PBEsol gives the sodium lithium aluminum hydride Na2LiAlH6 [P2_1/c] a density of 1.47 g/cm³. When Na2LiAlH6 (Fm-3m) is measured, the density is 1.405 g/cm³.
PBE predicts that β-yttrium sulfide fluoride has a density of 3.86 g/cm³, an energy above competing phases of 26 meV/atom and a cohesive energy of 5.78 eV/atom. As measured, it has a density of 3.97 g/cm³ (hexagonal β, X-ray density).
r²SCAN predicts that lithium thulium oxide [I4_1/amd] has a density of 7.19 g/cm³ and an energy above competing phases of 9 meV/atom.
r²SCAN gives IrSi3P3 [Cm] a density of 5.25 g/cm³, an energy above competing phases of -106 meV/atom and a cohesive energy of 5.00 eV/atom.
r2SCAN+rVV10 gives CdP8Te [Pc] a density of 3.48 g/cm³, an energy above competing phases of 17 meV/atom and a cohesive energy of 3.31 eV/atom.
r²SCAN predicts that the iron cobalt phosphide Fe3CoP2 [P2_1/m] has a density of 7.30 g/cm³, an energy above competing phases of 8 meV/atom, a cohesive energy of 4.62 eV/atom and a states at Fermi level of 0.27 per eV per atom.
PBE gives intermetallic RbSnBi [P6_3mc] (spin polarization neglected) a density of 5.38 g/cm³ and a cohesive energy of 2.43 eV/atom.
r²SCAN predicts that KAcF4 [P-6] has a density of 5.68 g/cm³, an energy above competing phases of -22 meV/atom and a cohesive energy of 5.36 eV/atom.
r²SCAN gives Ta4CAs2N [P-3m1] a density of 13.20 g/cm³, an energy above competing phases of 176 meV/atom, a cohesive energy of 6.90 eV/atom and a states at Fermi level of 0.46 per eV per atom.
r²SCAN gives intermetallic Ba2Zn3Ga [P6/mmm] a density of 5.22 g/cm³, an energy above competing phases of 54 meV/atom, a cohesive energy of 2.16 eV/atom and a states at Fermi level of 0.90 per eV per atom.
r²SCAN predicts that Y5Pt2In4 [Pbam] has a density of 8.00 g/cm³, an energy above competing phases of -5 meV/atom, a cohesive energy of 4.72 eV/atom and a states at Fermi level of 0.54 per eV per atom.
r2SCAN+rVV10 gives Ba3Sn2O9H4 [P-1] a density of 6.14 g/cm³ and a cohesive energy of 4.82 eV/atom.
r²SCAN predicts that LiNa5Si2O7 [P1] has a density of 2.66 g/cm³, an energy above competing phases of 42 meV/atom and a cohesive energy of 4.81 eV/atom.
r²SCAN predicts that Na2MgH4 [Pbam] has a density of 1.47 g/cm³, an energy above competing phases of 8 meV/atom and a cohesive energy of 2.17 eV/atom.
r2SCAN+U gives the sodium nickel fluoride Na2Ni2F9 [R3] a density of 3.61 g/cm³ and an energy above competing phases of 102 meV/atom.
PBE predicts that zirconium tritelluride [P2_1/m] has a density of 6.36 g/cm³, an energy above competing phases of -4 meV/atom, a cohesive energy of 4.07 eV/atom and a states at Fermi level of 0.33 per eV per atom. When ZrTe3 (P21/m) is measured, the density is 6970 kg/m³.